When gaseous MoCp2F (name: bis(cyclopentadienyl)fluoromolybdenum) is calculated with ωB97X-D3(BJ), the shortest Mo-C distance (center to ligand) is 2.259 Å, the longest Mo-C distance (center to ligand) is 2.327 Å, the Mo-F distance is 1.958 Å, the Cp-Mo-Cp angle is 145 degrees and the Cp-Mo-F angle is 108 degrees.